DFT results

Sn3Ag4Te8 (R-3m, no. 166) by r²SCAN+rVV10 -> reflectivity at 450 nm 40 %, reflectivity at 550 nm 33 %, reflectivity at 633 nm 32 %, reflectivity at 650 nm 32 %
Sc2Zn3In3 (P-6m2) by r²SCAN -> reflectivity at 450 nm 52 %, reflectivity at 550 nm 59 %, reflectivity at 633 nm 63 %, reflectivity at 650 nm 63 %
In2Ni2Sc (P-3m1, no. 164) by r²SCAN -> reflectivity at 450 nm 49 %, reflectivity at 550 nm 45 %, reflectivity at 633 nm 49 %, reflectivity at 650 nm 49 %
Ni6MgSi4 (P-6m2, no. 187) by r²SCAN -> reflectivity at 450 nm 51 %, reflectivity at 550 nm 51 %, reflectivity at 633 nm 46 %, reflectivity at 650 nm 47 %
Y4RuPd3 (P4/mmm) by r²SCAN -> reflectivity at 450 nm 41 %, reflectivity at 550 nm 52 %, reflectivity at 633 nm 57 %, reflectivity at 650 nm 58 %
Ru2HfY (P4/mmm, no. 123) by r²SCAN -> reflectivity at 450 nm 39 %, reflectivity at 550 nm 46 %, reflectivity at 633 nm 51 %, reflectivity at 650 nm 52 %
Ag2PSe5 (P1, no. 1) by r²SCAN+rVV10 -> reflectivity at 450 nm 36 %, reflectivity at 550 nm 33 %, reflectivity at 633 nm 28 %, reflectivity at 650 nm 28 %
Y2PtCu (Pmn21) by r²SCAN -> reflectivity at 450 nm 42 %, reflectivity at 550 nm 46 %, reflectivity at 633 nm 56 %, reflectivity at 650 nm 58 %
ScZr9In2 (P4/mmm) by r²SCAN -> reflectivity at 450 nm 53 %, reflectivity at 550 nm 56 %, reflectivity at 633 nm 61 %, reflectivity at 650 nm 61 %
Al6PtRu5 (Immm, no. 71) by r²SCAN -> reflectivity at 450 nm 39 %, reflectivity at 550 nm 33 %, reflectivity at 633 nm 31 %, reflectivity at 650 nm 33 %
MgWIr2 (P4/mmm) by r²SCAN -> reflectivity at 450 nm 55 %, reflectivity at 550 nm 60 %, reflectivity at 633 nm 62 %, reflectivity at 650 nm 62 %
LaPd2Au (P4/mmm) by r²SCAN -> reflectivity at 450 nm 46 %, reflectivity at 550 nm 43 %, reflectivity at 633 nm 51 %, reflectivity at 650 nm 51 %
Ga3Cu2Zr2 (Cmcm, no. 63) by r²SCAN -> reflectivity at 450 nm 47 %, reflectivity at 550 nm 51 %, reflectivity at 633 nm 55 %, reflectivity at 650 nm 55 %
Al14GaMg (Amm2, no. 38) by r²SCAN -> reflectivity at 450 nm 94 %, reflectivity at 550 nm 94 %, reflectivity at 633 nm 93 %, reflectivity at 650 nm 93 %
Al4CuZr2 (Cmcm, no. 63) by r²SCAN -> reflectivity at 450 nm 49 %, reflectivity at 550 nm 53 %, reflectivity at 633 nm 50 %, reflectivity at 650 nm 50 %
BiSn2Ca2 (P4/mbm, no. 127) by r²SCAN+rVV10 -> reflectivity at 450 nm 53 %, reflectivity at 550 nm 58 %, reflectivity at 633 nm 56 %, reflectivity at 650 nm 56 %